DFT results

ordered CdS0.75Se0.25 in P3m1, (11-20) facet, 6.4 Å thick by AM05 (remark: doubtful: it includes the strain energy of another functional's geometry) -> E_surf 0.35 J/m^2